Calculated properties

BEEF-vdW run on ordered HfSSe0.5Te0.5 in Cm, monoclinic, Cm order with 50% unlike pairs (remark: doubtful: it includes the strain energy of another functional's geometry) finished: energy per atom referenced to the Pm-ordered phase with 60% unlike pairs = -10.95 meV/atom